Simulation summary

Within PBEsol, lutetium-doped o-HfO2 (Pbcn), dopant content 6.25% of cation sites, compensating oxygen-vacancy content 1.56% of oxygen sites (-2% biaxial strain relative to the polar phase's (001) plane, lowest-energy orientation for this phase, one Hf30Lu2O63 SQS cell) (remark: not checked against measurements) is found to have an energy relative to the polar Pca21 film of 50.1 meV per formula unit.